Computed values

Within SevenNet-0 (machine-learned potential), Al3AuRh2Hf3 in P-62m, #189 (remark: doubtful: it relaxed to a cell whose proportions differ from the given one's by over 8%) is found to have a volume of 17.3 Å³ per atom. Within PBEsol, IrLaSbO6 in P312, #149 (-1.5% biaxial strain in the (0001) plane) is found to have a volume of 13.7 Å³ per atom.